DFT results

At the OFR2 level, monoclinic Cd4O8SiSn [P2/m] shows a formation energy of -1.57 eV per atom.
At the LDA level, rhombohedral CdPb3S5Sn [R3m] (remark: doubtful: it includes the strain energy of another functional's geometry) shows a formation energy of -0.57 eV per atom.
At the LDA level, triclinic HgO8W2Zn3 [P1] shows a formation energy of -1.95 eV per atom.
According to PBEsol, triclinic AuCl7PbSn [P1] has a formation energy of -0.85 eV per atom.
At the LDA level, BaSrPdGa [R3m] (remark: doubtful: it includes the strain energy of another functional's geometry) shows a formation energy of -0.50 eV per atom.
At the HSE06 level, Cu2Si [Fm-3m] shows a formation energy of 0.12 eV per atom.
At the rMS-RPBEl level, tetragonal CuSr2 [I4/mmm] shows a formation energy of 0.08 eV per atom.
At the LDA level, TiNi2Ge [P63/mmc] shows a formation energy of -0.62 eV per atom.
At the rSCAN level, V4NiZn [P4/mmm] (remark: doubtful: it includes the strain energy of another functional's geometry) shows a formation energy of -0.08 eV per atom.
According to LDA, rhombohedral Ga3In2N7Sc2 [R3m] (remark: doubtful: it includes the strain energy of another functional's geometry) has a formation energy of -0.80 eV per atom.
At the PBEsol level, cubic Al3Ir [Pm-3n] shows a formation energy of -0.60 eV per atom.
According to r²SCAN+SOC, hexagonal Cd3STe2 [P6_3mc] has a formation energy of -0.60 eV per atom.
At the r²SCAN level, CuAuSn8 [C222] shows a formation energy of 0.08 eV per atom.
According to PET-MAD-S 1.6 (machine-learned potential), orthorhombic AsGa4P3 [Amm2] has a formation energy of -0.49 eV per atom.
According to PBEsol, rhombohedral BGa2InSb4 [R3m] has a formation energy of 0.17 eV per atom.
According to PET-OMat-S (machine-learned potential), trigonal Al6As3NP2 [P3m1] has a formation energy of -0.48 eV per atom.
According to r²SCAN, tetragonal Se4SnZn2 [I-42m] has a formation energy of -0.65 eV per atom.
According to RPA@r²SCAN, cubic PPdY [F-43m] has a formation energy of -1.13 eV per atom.
At the TPSS level, tetragonal IrO4W [I4_1md] (remark: doubtful: it includes the strain energy of another functional's geometry) shows a formation energy of -1.27 eV per atom.
According to HSE06, monoclinic Ag2CdGeS2Te2 [C2] has a formation energy of -0.34 eV per atom.
According to PBEsol, Mo2Pt3Ni [P-6m2] has a formation energy of -0.14 eV per atom.
At the LAK level, tetragonal La5Te [P4/mmm] (remark: doubtful: it includes the strain energy of another functional's geometry) shows a formation energy of -0.45 eV per atom.
At the LDA level, monoclinic Cu8NiRh [P2/m] (remark: doubtful: it includes the strain energy of another functional's geometry) shows a formation energy of 0.02 eV per atom.
According to r²SCAN, Y3AlN [Pm-3m] has a formation energy of -1.10 eV per atom.
At the optB88-vdW level, hexagonal Al3AuCa3Ge2 [P-62m] (remark: doubtful: it includes the strain energy of another functional's geometry) shows a formation energy of -0.70 eV per atom.
At the WC level, LaWN3 [Pmc21] shows a formation energy of -1.37 eV per atom.
At the PET-MAD-S 1.6 (machine-learned potential) level, tetragonal In4Sr [I4/mmm] shows a formation energy of -0.41 eV per atom.
At the HSE06 level, cubic La2MgZn [Fm-3m] shows a formation energy of -0.23 eV per atom.
At the r²SCAN level, rhombohedral Ge2La2S [R-3m] shows a formation energy of -1.42 eV per atom.
At the PBEsol level, orthorhombic Co2Ir3RhTa2 [Fmmm] shows a formation energy of -0.53 eV per atom.
At the MACE-MPA-0 (machine-learned potential) level, tetragonal Ag5AuCu2 [I4/mmm] shows a formation energy of 0.05 eV per atom.
At the AM05 level, orthorhombic As4GaIn4P [Imm2] shows a formation energy of -0.22 eV per atom.